Formula; System; Method; Remark; Baseline mean ICOHP per surviving Si–N back bond, prior to modification, surface Si that goes on to bond 1 added F [eV]; Back-bond strength as mean ICOHP after modification, intact Si–N bonds of surface Si bonded to 1 added F [eV]
β-Si3N4(10-10) with surface densities of 4.5 nm⁻² NH2 and 4.5 nm⁻² NH, following replacement of 3.0 nm⁻² NH2 with F; periodic surface cell, 1.32 nm² in area; r²SCAN+rVV10; from a provisional projection; -8.15; -8.49